[DD-PBE0 on HSE06 geometries] wurtzite AlN, C substitutional on N adjacent to an Al vacancy, charge -1, spin 1/2, about Cs symmetry, nucleus: Al with 4 N at 1.80 to 1.91 Å, 3.79 Å from the atom with the most spin, mean of 2 alike (remark: this charge is never the stable one): e²qQ/h of ²⁷Al = -8.19 MHz, spin-up minus spin-down electron count in the atom's Voronoi cell = -0.001 electrons
[HSE06 hybrid DFT] corundum (Al₂O₃), Sb substitutional on Al, charge -1, spin 1/2, about C3 symmetry, nucleus: Al with 6 O at 1.85 to 2.00 Å, 4.63 Å from the atom with the most spin, mean of 3 alike: e²qQ/h of ²⁷Al = 2.67 MHz, EFG asymmetry parameter η = 0.29, spin-up minus spin-down electron count in the atom's Voronoi cell = 0.002 electrons, PAW-sphere s spin population of the atom = 0.001 electrons, p-orbital spin population in the atom's PAW sphere = 0.001 electrons